Al₂AuBaGe(1 0 0) slab in I4mm, 8.9 Å slab by hybrid DFT (HSE06) -> calculated band gap 0.00 eV
Pb₂AgClBr₄ in C2/m by MACE-MPA-0+D3(BJ) (machine-learned potential) -> K0 37 GPa